Calculated properties

1. Ge diffusion along the Σ3 (111)[1-10] symmetric tilt grain boundary in fcc Cu: r2SCAN (remark: this method missed its lab check) segregation energy from its most stable site in bulk Cu (negative if bound) -0.01 eV